DFT results

crystal	symmetry	case	functional	result
Sr2SnO2SeS	Cm	+0.5% biaxial strain in the (100) plane	GGA-PBEsol	ε(0) 18.6
La<sub>6</sub>SnSiC<sub>2</sub>	Fm-3m	-	PET-MAD-S 1.6 (machine-learned potential)	Voigt–Reuss–Hill shear modulus 42.85 GPa; Hill Young's modulus E<sub>H</sub> 106.3 GPa; elastic constant C<sub>11</sub> 135.9 GPa; elastic constant C<sub>12</sub> 34.26 GPa; elastic constant C<sub>44</sub> 38.23 GPa; frequency of the highest optical mode at Γ in the computed cell 430.1 1/cm